Computed values

DFT-HSE06 predicts that rock-salt europium monotelluride [Fm-3m] has a theoretical direct band gap of 1.24 eV. DFT-r2SCAN predicts that Heusler Pd2TiAl [Fm-3m] has a bulk modulus of 172 GPa. DFT-r2SCAN predicts that tetragonal Ce2CoCu3Si4 [P4_2/nnm] has a maximum local magnetic moment of 1.43 μB, a volume magnetization μ0M of 0.00 T and a modulus of the electron spin polarization P(EF) of 60 %. DFT-HSE06 predicts that tetragonal CsTl4F5 [I-4] has a volume of 25 Å3/atom.